Calculated properties

DFT-PBE run on AuIn₂Sb₂ [P3̄m1, #164], 1 GPa finished: shortest distance from Au to its first shell of neighbours = 2.848 Å, longest distance from Au to its first shell of neighbours = 2.867 Å
PBE+D3(BJ) run on LiAuI₄ [P2₁/c, #14] finished: shortest distance from Au to its first shell of neighbours = 2.665 Å, longest distance from Au to its first shell of neighbours = 2.690 Å
DFT-PBE run on Mo₆IrAu [Pm3̄, #200], +3% (110) biaxial strain (remark: doubtful: the k-mesh, or the interpolation on it, may be too coarse) finished: shortest distance from Au to its first shell of neighbours = 2.816 Å
DFT-PBEsol run on AuZnP₃ [C2/m, #12] finished: shortest distance from Au to its first shell of neighbours = 2.330 Å, longest distance from Au to its first shell of neighbours = 2.330 Å
DFT-PBEsol run on AuIn₄ [C2/m, #12] finished: shortest distance from Au to its first shell of neighbours = 2.801 Å, longest distance from Au to its first shell of neighbours = 2.805 Å
DFT-PBE run on NaAuBr₃ [C2/m, #12] finished: shortest distance from Au to its first shell of neighbours = 2.476 Å, longest distance from Au to its first shell of neighbours = 2.519 Å
DFT-PBEsol run on Pt₂AuAg [C2/m, #12] finished: shortest distance from Au to its first shell of neighbours = 2.784 Å, longest distance from Au to its first shell of neighbours = 2.849 Å
DFT-PBEsol run on AuCuPd [P2/m, #10] finished: shortest distance from Au to its first shell of neighbours = 2.678 Å, longest distance from Au to its first shell of neighbours = 2.899 Å
DFT-PBEsol run on Au2PdIn3Sn6 [Cm] finished: shortest distance from Au to its first shell of neighbours = 2.809 Å, longest distance from Au to its first shell of neighbours = 2.944 Å
DFT-PBE run on Au₂PbS₃ [Cc, #9] finished: shortest distance from Au to its first shell of neighbours = 2.295 Å, longest distance from Au to its first shell of neighbours = 2.313 Å
DFT-r2SCAN run on Au₃Ag₄In₅ [Cm, #8] finished: shortest distance from Au to its first shell of neighbours = 2.736 Å, longest distance from Au to its first shell of neighbours = 3.094 Å